First-principles data

Q: What does r2SCAN+rVV10 give for the reaction Ge-Se + H2S → Ge-SH + H-Se of one molecule with one Ge-Se bond in GeSe2 (amorphous) (pre-reaction complex at one 2.4 Å bond chosen for a low-energy transition state, attacked Ge bonded to 4 Se, leaving Se bonded to 2 Ge, Ge–Se–Ge angle 81°) (remark: a learned potential made the glass)?
A: The partial charge of the attacked germanium from Bader analysis is 0.99 e, the atoms-in-molecules (AIM) net charge of the leaving selenium is -0.51 e, the AIM charge on the sulfur atom from the reactant molecule is 0.04 e and the Bader charge of the transferred hydrogen is 0.00 e.